DFT results

At the r²SCAN level, orthorhombic PdSrP₂ (Cmcm, no. 63) shows a heat of formation of -0.87 eV/atom.
At the r2SCAN+rVV10 level, triclinic C₁₂H₁₁AgF₃N₃O₃S₂ (P-1, no. 2) shows a heat of formation of -0.37 eV/atom.
According to r²SCAN, CeHg2F8 (I-42m) has a heat of formation of -2.67 eV/atom.
At the r²SCAN level, tetragonal Pd₁₂Mn₃Sb (P4/mmm, no. 123) shows a heat of formation of -0.37 eV/atom.
According to r2SCAN+rVV10, tetragonal CdHg₂MgTe₄ (I-42m, no. 121) has a heat of formation of -0.46 eV/atom.
At the r2SCAN+U level, K4TlPu3O12 (I4/m) shows a heat of formation of -2.32 eV/atom.
At the r2SCAN+rVV10 level, monoclinic Bi₂Pd₂K (C2/m, no. 12) shows a heat of formation of -0.36 eV/atom.
According to r2SCAN+rVV10, triclinic NpHg₂AgO₆ (P-1, no. 2) has a heat of formation of -1.35 eV/atom.
According to r2SCAN+rVV10, rhombohedral TeS₂ (R-3m, no. 166) has a heat of formation of 0.09 eV/atom.
At the r²SCAN level, tetragonal Al₃CuLa₄ (P4/mmm, no. 123) shows a heat of formation of -0.30 eV/atom.
At the r²SCAN level, tetragonal Rh₄Fe₃Mn (P4/mmm, no. 123) shows a heat of formation of -0.31 eV/atom.
According to r²SCAN, monoclinic AgKF₅ (C2/m, no. 12) has a heat of formation of -1.68 eV/atom.
According to r2SCAN+rVV10, orthorhombic CuSrBa₂ (Cmcm, no. 63) has a heat of formation of 0.05 eV/atom.
At the r²SCAN level, trigonal Ca₆N₃H₂Br (P-3m1, no. 164) shows a heat of formation of -1.17 eV/atom.
At the r²SCAN level, tetragonal MgKCsF₄ (I4mm, no. 107) shows a heat of formation of -3.35 eV/atom.
At the r2SCAN+U level, orthorhombic Rh₂PdCuO₆ (Cmmm, no. 65) shows a heat of formation of -0.86 eV/atom.
At the r2SCAN+rVV10 level, C8H20Br2N2 (P21/c) shows a heat of formation of -0.21 eV/atom.
According to r²SCAN, monoclinic ZnNbTa₂ (P2₁/m, no. 11) has a heat of formation of -0.03 eV/atom.
At the r2SCAN+rVV10 level, monoclinic NpTlNaS₃ (P2₁/m, no. 11) shows a heat of formation of -1.41 eV/atom.
According to r²SCAN, tetragonal AuRh₄Sr₂Sb₃ (P-4m2, no. 115) has a heat of formation of -0.69 eV/atom.
At the r²SCAN level, hexagonal Nb₃ScS₆ (P6₃22, no. 182) shows a heat of formation of -1.61 eV/atom.
According to r2SCAN+rVV10, Tl2YGaBr6 (R3) has a heat of formation of -1.32 eV/atom.
According to r²SCAN, rhombohedral ZnMn₂C (R-3m, no. 166) has a heat of formation of -0.08 eV/atom.
At the r²SCAN level, trigonal AgZrB (P-3m1, no. 164) shows a heat of formation of -0.49 eV/atom.
At the r²SCAN level, tetragonal Ru₂Nb₂La (I4/mmm, no. 139) shows a heat of formation of -0.24 eV/atom.
At the r2SCAN+rVV10 level, rhombohedral PdNiBa₂ (R3m, no. 160) shows a heat of formation of -0.23 eV/atom.
According to r²SCAN, Na2Au2Zn (Immm) has a heat of formation of -0.33 eV/atom.
According to r²SCAN, Ca6Pd3Cu (P21/m) has a heat of formation of -0.41 eV/atom.
According to r²SCAN, tetragonal Cu₃MnCa₂Ge₄ (P-4m2, no. 115) has a heat of formation of -0.40 eV/atom.
According to r²SCAN, tetragonal Al₂AuIr₂CrTi₂ (P-4m2, no. 115) has a heat of formation of -0.69 eV/atom.
At the r²SCAN level, monoclinic Ga₂Au₆Mn (C2/c, no. 15) shows a heat of formation of -0.14 eV/atom.
At the r2SCAN+rVV10 level, triclinic ZnC₈O₄F₄·4H₂O (P-1, no. 2) shows a heat of formation of -1.01 eV/atom.